| Formula | Symmetry | Theory | Remark | CBM effective mass [m_e] |
|---|---|---|---|---|
| ScSb3Se4S2 | Pm | LDA | - | 0.28 |
| K2Au2Se3S | Amm2 | HSE06 | - | 0.63 |
| Sr2InO3Cl | P4/nmm | SCAN+rVV10 | - | 0.36 |
| TlCu2InCl6 | R-3 | WC | - | 0.44 |
| Sr2NF | R-3m | PBEsol | - | 0.33 |
| AgSbF6 | R-3 | HSE06 | - | 0.62 |
| HfSn2Se6 | C2/m | HSE06 | - | 0.57 |
| BeZnS2 | Pmn21 | PBEsol | - | 0.39 |
| MgCa2S3 | Immm | LDA | doubtful | 0.40 |
| RbHSe | P21/m | EV93 | - | 0.42 |
| Si7C5 | P31m | TASK | - | 0.33 |
| AgTl2TaO4 | Cm | N12 | - | 0.70 |
| Ge3SSeTe | Cm | PBEsol | - | 0.23 |
| LiMnCl6 | C2/m | HSE06 | - | 2.06 |
| Rb2MnCl4Br2 | I4/mmm | r2SCAN | - | 0.76 |
| RbVOBr3Cl | P1 | PBEsol | doubtful | 2.61 |